First-principles data

In3GaS4Te2 (Cm), at 1.5 GPa
functional: r2SCAN
V/N: 28 Å³/atom

MnTi<sub>2</sub>Se<sub>4</sub> (C2/m), spins parallel
functional: WC
N(E) within ~0.4 eV of E<sub>F</sub>: 0.543 states/eV per atom
electron spin polarization in an energy window around E<sub>F</sub>: -20.24 %
highest spin magnetic moment among all atomic sites: 3.795 μB

Pt<sub>2</sub>NiAl<sub>3</sub> (P-4m2), at 4 GPa
functional: WC
V/N: 16 Å³/atom

A15 V<sub>3</sub>Ir, +2.4% biaxial strain in the (110) plane, other dimensions held
functional: r2SCAN
remark: doubtful
N(E) within ~0.2 eV of E<sub>F</sub>: 0.612 states/eV per atom